First-principles data

| formula | case | method | remark | Ga 1s XPS binding energy shift (initial-state approximation) referenced to the mean of all Ga sites in the defect-free film [eV] | Ga 1s binding energy shift without final-state effects, relative to the same atom in the absence of the defect [eV] |
|---|---|---|---|---|---|
| Ga-Zn-O in the amorphous phase (Ga:Zn at. ratio 1:2) | Ga atom (bonded to 4 O; 3.05 Å from the defect) at an O vacancy (charge +2; the missing O was bonded to 1 Ga and 3 Zn; nearest metals Zn at 2.5 Å, Zn at 2.7 Å, Zn at 2.8 Å, Zn at 2.9 Å and Ga at 3.0 Å) | r²SCAN | not checked against measurements; a learned potential made the glass; includes a lasting rearrangement of the glass; without the cell's charged background, about 0.2 eV higher per unit of positive charge; with the core hole its sign may differ | 0.04 | -0.42 |
| non-crystalline In–Ga–Zn oxide with [In]:[Ga]:[Zn] = 1:1:2 | Ga atom (bonded to 4 O; 2.86 Å from the defect) at interstitial H (charge +1; as a hydroxyl; nearest metals Zn at 2.4 Å, Zn at 2.6 Å, Zn at 2.8 Å, Ga at 2.9 Å and In at 3.0 Å) | r²SCAN | not checked against measurements; a learned potential made the glass; includes a lasting rearrangement of the glass; without the cell's charged background, about 0.2 eV higher per unit of positive charge; with the core hole its sign may differ | -0.22 | -0.03 |
| non-crystalline In–Ga–Zn oxide with [In]:[Ga]:[Zn] = 1:3:2 | Ga atom (bonded to 4 O; 3.61 Å from the defect) at interstitial H (charge +1; as a hydroxyl; nearest metals Ga at 2.3 Å, Zn at 2.4 Å, Zn at 2.5 Å, Zn at 2.7 Å and Ga at 2.9 Å) | r²SCAN | not checked against measurements; a learned potential made the glass; includes a lasting rearrangement of the glass; without the cell's charged background, about 0.2 eV higher per unit of positive charge; with the core hole its sign may differ | -0.06 | 0.00 |
| Ga-Zn-O in the amorphous phase (Ga:Zn at. ratio 1:1) | Ga atom (bonded to 4 O; 3.97 Å from the defect) at interstitial H (charge -1; as a hydroxyl; nearest metals Ga at 2.5 Å, Zn at 2.6 Å, Zn at 2.7 Å, Ga at 2.7 Å and Ga at 3.6 Å) | r²SCAN | not checked against measurements; a learned potential made the glass; metals trap two of the electrons; includes a lasting rearrangement of the glass; without the cell's charged background, about 0.2 eV higher per unit of positive charge; with the core hole its sign may differ | 0.21 | -0.01 |